| crystal | case | functional | remark | result |
|---|---|---|---|---|
| aqueous cleavage of the Si-H bond of Si-H on the dimer of a nine-atom cage cut from Si(100) and capped with H (a cluster model of silicon) by F⁻ | with 3 extra explicit water molecules and 1 M etchant, via an associative route | ωB97M-V/SMD//B3LYP-D4 | this method missed its lab check; the change with temperature is unreliable; B3LYP-D4 and ωB97M-V disagree, so the saddle may be misplaced; a lower path may exist | ΔG‡ at 80 °C (maximum rise in G from the reactants or any prior minimum) 159.3 kJ mol⁻¹; log10 of the reaction rate per bond in 1/s from the Eyring equation at 80 °C with 1 M etchant -10.7 |
| the aqueous oxidation of the Ge-H bond of GeH2(SiH3)-H (a cluster model of SiGe) by HO2⁻ | 3 further explicit waters, etchant at 1 mol/L, one-step oxidation | ωB97M-V/SMD//B3LYP-D4 | this method missed its lab check; the change with temperature is unreliable; B3LYP-D4 and ωB97M-V disagree, so the saddle may be misplaced; probably too high, as this functional overestimates saddles with a long O-O bond; ωB97M-V's barriers for Ge and SiGe are far above those from measured etch rates | ΔG‡ at 80 °C (maximum rise in G from the reactants or any prior minimum) 145.8 kJ mol⁻¹; log10 of the reaction rate per bond in 1/s from the Eyring equation at 80 °C with 1 M etchant -8.7 |
| cleavage by aqueous HF of the P–O bond in the PSG cluster model PO(OH)2-OPO(OH)2 | with 3 extra explicit water molecules and 1 M etchant, via an associative route | ωB97M-V/SMD//B3LYP-D4 | this method missed its lab check; the change with temperature is unreliable | ΔG‡ at 80 °C (maximum rise in G from the reactants or any prior minimum) 80.3 kJ mol⁻¹; log10 of the reaction rate per bond in 1/s from the Eyring equation at 80 °C with 1 M etchant 1.0 |
| In-As bond breaking by HCl(aq) in InAs modeled as an In(OH)2(H2O)-AsH2 cluster | 3 extra explicit H2O, [preassociated etchant] = 1 M, via initial coordination of the entering group to the metal | ωB97M-V/SMD//B3LYP-D4 | this method missed its lab check; the change with temperature is unreliable; the metal has fewer neighbors than in many solids, so may react far more easily than its film; the metal may hold too few waters; ωB97M-V's barriers on metals are below measured ones | ΔG‡ at 80 °C (maximum rise in G from the reactants or any prior minimum) 103.6 kJ mol⁻¹; log₁₀(k_TST/s⁻¹) per bond (80 °C, [preassociated etchant] = 1 M) -2.5 |
| oxidative attack of H2O2 on the In–As bond of the In(OH)2(H2O)–AsH2 cluster model of InAs in water | 3 more waters included explicitly, 1 mol dm⁻³ etchant, oxidation proceeds stepwise | ωB97M-V/SMD//B3LYP-D4 | this method missed its lab check; the change with temperature is unreliable; B3LYP-D4 and ωB97M-V disagree, so the saddle may be misplaced; probably too high, as this functional overestimates saddles with a long O-O bond; the metal has fewer neighbors than in many solids, so may react far more easily than its film; the metal may hold too few waters; ωB97M-V's barriers on metals are below measured ones | ΔG‡ at 80 °C (maximum rise in G from the reactants or any prior minimum) 128.1 kJ mol⁻¹; log10 of the reaction rate per bond in 1/s from the Eyring equation at 80 °C with 1 M etchant -6.1 |
| aqueous cleavage of the Si-Si bond of SiH3-SiH3 (a cluster model of silicon) by HF with H3O⁺ | with 3 extra waters treated explicitly, 1 mol L⁻¹ preassembled etchant, direct pathway involving no adduct | ωB97M-V/SMD//B3LYP-D4 | this method missed its lab check; the change with temperature is unreliable | ΔG‡ at 80 °C (maximum rise in G from the reactants or any prior minimum) 143.4 kJ mol⁻¹; log₁₀(k_TST/s⁻¹) per bond (80 °C, [preassociated etchant] = 1 M) -8.3 |
| aqueous oxidation of the Ge-Ge bond of GeH(GeH3)(SiH3)-GeH3 (a cluster model of SiGe) by HO2⁻ | oxidation by a one-step mechanism, 1 mol dm⁻³ etchant, 3 explicit water molecules added | ωB97M-V/SMD//B3LYP-D4 | this method missed its lab check; the change with temperature is unreliable; probably too high, as this functional overestimates saddles with a long O-O bond; ωB97M-V's barriers for Ge and SiGe are far above those from measured etch rates | ΔG‡ at 80 °C (maximum rise in G from the reactants or any prior minimum) 132.2 kJ mol⁻¹; log10 of the reaction rate per bond in 1/s from the Eyring equation at 80 °C with 1 M etchant -6.7 |
| aqueous cleavage of the Si-Si bond of SiH(OH)-SiH2 in the ring SiH(OH)(SiH2)4 (a cluster model of amorphous silicon) by OH⁻ | microsolvated by 3 additional H2O, c(etchant) = 1 mol/L, direct path without an adduct | ωB97M-V/SMD//B3LYP-D4 | this method missed its lab check; the change with temperature is unreliable; a lower path may exist | ΔG‡ at 80 °C (maximum rise in G from the reactants or any prior minimum) 75.9 kJ mol⁻¹; log10 of the reaction rate per bond in 1/s from the Eyring equation at 80 °C with 1 M etchant 1.6 |
| Si–N bond-breaking reaction between HF and Si(NHSiH3)(OH)2-NHSiH3 (silicon nitride in the cluster approximation) under aqueous conditions | with 3 extra explicit water molecules and 1 M etchant, via an associative route | ωB97M-V/SMD//B3LYP-D4 | this method missed its lab check; the change with temperature is unreliable; another path, with a much lower barrier, may be taken instead; ωB97M-V's Si-N barriers are far below those from measured etch rates | ΔG‡ at 80 °C (maximum rise in G from the reactants or any prior minimum) 62.8 kJ mol⁻¹; log10 of the reaction rate per bond in 1/s from the Eyring equation at 80 °C with 1 M etchant 3.6 |
| the aqueous cleavage of the Si-N bond of Si(NHSiH3)2(OH)-NHSiH3 (a cluster model of silicon nitride) by H2F3⁻ | 3 further explicit waters, etchant at 1 mol/L, associative path | ωB97M-V/SMD//B3LYP-D4 | this method missed its lab check; the change with temperature is unreliable; ωB97M-V's Si-N barriers are far below those from measured etch rates | ΔG‡ at 80 °C (maximum rise in G from the reactants or any prior minimum) 48.6 kJ mol⁻¹; log10 of the reaction rate per bond in 1/s from the Eyring equation at 80 °C with 1 M etchant 5.7 |
| Ge–H oxidation reaction of Ge(OH)3-H with the HO2⁻ ion in aqueous solution | 3 more waters included explicitly, 1 mol dm⁻³ etchant, oxidation proceeds stepwise | ωB97M-V/SMD//B3LYP-D4 | this method missed its lab check; the change with temperature is unreliable; probably too high, as this functional overestimates saddles with a long O-O bond; ωB97M-V's barriers for Ge and SiGe are far above those from measured etch rates | ΔG‡ at 80 °C (maximum rise in G from the reactants or any prior minimum) 103.6 kJ mol⁻¹; log10 of the reaction rate per bond in 1/s from the Eyring equation at 80 °C with 1 M etchant -2.5 |
| B-O bond-breaking reaction in wet etching of borosilicate glass (modeled as a B(OH)2-OSi(OH)3 cluster) by aqueous OH⁻ | with 3 extra explicit water molecules and 1 M etchant, via an associative route | ωB97M-V/SMD//B3LYP-D4 | this method missed its lab check; the change with temperature is unreliable | ΔG‡ at 80 °C (maximum rise in G from the reactants or any prior minimum) 44.7 kJ mol⁻¹; log10 of the reaction rate per bond in 1/s from the Eyring equation at 80 °C with 1 M etchant 6.3 |